Simulation summary

Q: What does revTPSS give for Mg6Te5Se (space group C2/m) (+1.2% shear strain between [001] and [010]) (remark: doubtful)?
A: The electron effective mass is 0.23 m₀.

Q: What does vdW-DF-C09 give for CsK3S2 (space group P-4m2)?
A: The electron effective mass is 0.34 m₀.

Task: estimate the r²SCAN result for Li6AsBi (space group P-6m2).
Answer: electron effective mass 0.29 m₀

Q: What does r2SCAN+D4 give for C4H10N2O2 (space group Pnma) ((100)-plane biaxial strain: +0.8%)?
A: The electron effective mass is 2.28 m₀.

Task: estimate the r²SCAN result for barium lutetium tantalate (space group P4/mmm) (remark: doubtful).
Answer: electron effective mass 0.50 m₀

Q: What does r2SCAN+D3(BJ) give for silicon tetrabromide (space group I-43m) (at 2 gigapascals) (remark: doubtful: two programs disagree under rev-vdW-DF2)?
A: The electron effective mass is 1.07 m₀.

Task: estimate the r²SCAN result for HgZn3S2Se2 (space group R3m).
Answer: electron effective mass 0.11 m₀

Task: estimate the rVV10 result for C4H15B11Br6Ge (space group P-1).
Answer: electron effective mass 0.97 m₀